PET-OMat-S (machine-learned potential) predicts that Pd$_{3}$Au$_{5}$ (space group I4/mmm, no. 139) has a compression modulus of 148 GPa.
PET-OMAD-S (machine-learned potential) gives Ga$_{3}$PAs$_{2}$ (space group Imm2, no. 44) (on the lattice of In3PAs2) a lowest optical phonon frequency at Γ (imaginary shown as negative) of 83.27 1/cm.
GGA-PBE gives InPt$_{2}$ (space group Fd$\bar{3}$m, no. 227) (remark: without LO-TO splitting) a highest optical phonon frequency at Γ of 229 1/cm.
PET-MAD-S 1.6 (machine-learned potential) gives B2 MgPd a Voigt–Reuss–Hill shear modulus of 30.72 GPa, a Young's modulus (Voigt–Reuss–Hill average) of 82.91 GPa, a c$_{11}$ of 106.3 GPa, a c$_{12}$ of 84.66 GPa, a c$_{44}$ of 59.67 GPa and a Poisson's ratio (Voigt–Reuss–Hill average) of 0.350.
LDA predicts that AgIn (space group P3m1, no. 156) (remark: doubtful: the k-mesh, or the interpolation on it, may be too coarse) has an electronic density of states near the Fermi level (within about 0.2 eV) of 0.342 states/eV per atom.
r²SCAN+D4 gives La$_{3}$Si$_{2}$ (space group P4/mbm, no. 127) a volume per atom of 27.9 Å³/atom.
PET-OMat-S (machine-learned potential) predicts that PtNi$_{3}$Al$_{4}$ (space group R3, no. 146) has a lowest optical phonon frequency at Γ (imaginary shown as negative) of 125.0 1/cm.
LDA gives Mo2S3Se (space group P-3m1) (P-3m1 order with 20% unlike pairs) (remark: doubtful: it includes the strain energy of another functional's geometry) an energy relative to the ordered P3m1 structure of 0.768 meV per atom.
r²SCAN+D3(BJ) predicts that SnZnO$_{2}$ (space group P4mm, no. 99) (at 4 GPa) has a volume per atom of 14.0 Å³/atom.
GGA-PBEsol predicts that zinc-blende AlAs (space group F-43m) (+2.25% shear strain between [110] and [001]) has a computed smallest valence-to-conduction band gap at the same k-point of 1.785 eV. When unstrained AlAs (F-43m) is measured, the smallest direct gap is 3.01 eV (300 K).
HSE06 predicts that a 2D sheet of molybdenum disulfide has a computed electronic band gap of 2.31 eV.
rigid-ion Morse (force field) predicts that SnGeO$_{4}$ (space group Cmmm, no. 65) (-1.2% uniaxial strain along [010]) has an E$_{strain}$ of 2.300 meV per atom and a longitudinal stress in uniaxial tension (+) or compression (−) of -5.856 GPa.
GGA-PBEsol predicts that ferroelectric LiTaO3 (space group R3c) (-4.5% biaxial strain in the (0001) plane) has a cell parameter a of 4.913 Å, a c of 14.19 Å, a ρ of 7.922 g/cm3, a mean nearest-neighbour distance of 1.910 Å, a shortest center-to-vertex distance in the Li coordination polyhedron of 1.937 Å and a first-shell Li bond distance (max.) of 2.193 Å. In the lab, unstrained LiTaO3 (R3c) shows a = 5.143 Å (298 K). In the lab, unstrained LiTaO3 (trigonal, R3c) shows a density of 7.451 g/cm³ (293 K).
GFN1-xTB (tight binding) gives InGa$_{3}$O$_{6}$ (space group Cm, no. 8) (+0.8% uniaxial strain along [001]) an E$_{strain}$ of 0.383 meV per atom and a longitudinal stress in uniaxial tension (+) or compression (−) of 1.308 GPa.
r²SCAN gives HgZnSe2 (space group P3m1) (remark: doubtful: the gap is so narrow that the bands may be inverted) an electron effective mass m* of 0.03 mₑ.
PET-MAD-S 1.6 (machine-learned potential) predicts that TiNbSi$_{2}$ (space group Immm, no. 71) (-3.6% uniaxial strain along [010], other dimensions held) has a lowest optical phonon frequency at Γ (imaginary shown as negative) of 76.89 1/cm.